crystal	space group	method	result
YMnRu	Imma	r2SCAN meta-GGA	net magnetic moment 0.00 μB/atom
NaGaBr3	P2_1/m	HSE06 hybrid DFT	calculated least direct gap 4.20 eV; calculated band gap with spin-orbit coupling 4.17 eV